DFT results

With HSE06+D3, we obtain for C8H6ClN [#2] (remark: doubtful) a conduction-band effective mass of 3.18 m_0.
With r2SCAN+D3(BJ), we obtain for C4H4GaI3N2 [#2] (-3.6% biaxial strain in the (010) plane, other dimensions held) (remark: doubtful: the result may have an error that comes from the set-up or the analysis) a conduction-band effective mass of 3.45 m_0.
Calculations on Lu2Bi4O9 [C2] (on the lattice of La2Bi4O9) with EV93 yield a conduction-band effective mass of 0.79 m_0.
Calculations on CdAl4SbAs3Se [#6] with mBEEF yield a conduction-band effective mass of 0.14 m_0.
With hybrid DFT (HSE06), we obtain for PbZn3SSe3 [#25] (+0.5% uniaxial strain along [010]) a conduction-band effective mass of 0.29 m_0.
With DFT (PBEsol), we obtain for Ga3Al5PAs7 [Pm] (+0.8% uniaxial strain along [001]) a conduction-band effective mass of 0.12 m_0.
Calculations on ordered Zr0.5Ti0.5O2 [#113] with r2SCAN+rVV10 (remark: doubtful) yield a conduction-band effective mass of 3.98 m_0.
With HSE06+D3(BJ), we obtain for Cu2N2C2SO [#6] a conduction-band effective mass of 0.96 m_0.
With HSE06+D3, we obtain for zirconium trisulfide [#63] (+1.5% uniaxial strain along [001]) a conduction-band effective mass of 0.74 m_0.
With mBJ, we obtain for SrHOF [#186] (+1.5% shear strain between [1-100] and [11-20]) a conduction-band effective mass of 0.61 m_0.
With DFT (PBEsol), we obtain for monoclinic copper germanium sulfide (-3% biaxial strain in the (100) plane) (remark: doubtful: the gap is so narrow that the bands may be inverted) a conduction-band effective mass of 0.09 m_0.
With DFT (r2SCAN), we obtain for AuCuO [#11] a conduction-band effective mass of 1.50 m_0.
Calculations on C6H6In2F2O4 [#2] (at 1 GPa) with rVV10 yield a conduction-band effective mass of 0.95 m_0.
Calculations on delafossite copper scandium oxide [#166] with mTASK yield a conduction-band effective mass of 0.71 m_0.
Calculations on As2SSe2 [#12] with LDA+SOC yield a conduction-band effective mass of 0.14 m_0.
With DFT (r2SCAN), we obtain for BaCa5ZrO8 [#71] (on the lattice of BaSr5ZrO8) a conduction-band effective mass of 0.48 m_0.
Calculations on CdSr2MoO5 [#71] with DFT (r2SCAN) yield a conduction-band effective mass of 1.23 m_0.
With r2SCAN+D3(BJ)-ATM, we obtain for C4H6N4O3S2 [#2] (at 2 GPa) a conduction-band effective mass of 2.63 m_0.
Calculations on ordered Mg0.5Cd0.25Zn0.25S [#8] (at 1.5 GPa) with DFT (r2SCAN) yield a conduction-band effective mass of 0.22 m_0.
Calculations on CH7N7O4 [#7] (at 4 GPa) with DFT (LDA) yield a conduction-band effective mass of 2.83 m_0.
With DFT (r2SCAN), we obtain for Ag2LaSbTe3S [#6] (on the lattice of Na2LaSbTe3S) a conduction-band effective mass of 0.31 m_0.
With DFT (PBEsol), we obtain for Sn3Si3N8 [C2] (+1% uniaxial strain along [001]) a conduction-band effective mass of 0.25 m_0.
Calculations on Ti5Pt4NiGe5 [#160] (at 6 GPa) with DFT (PBEsol) yield a conduction-band effective mass of 2.24 m_0.
With DFT (PBEsol), we obtain for Li2UO4 [Cmmm] (remark: doubtful) a conduction-band effective mass of 8.13 m_0.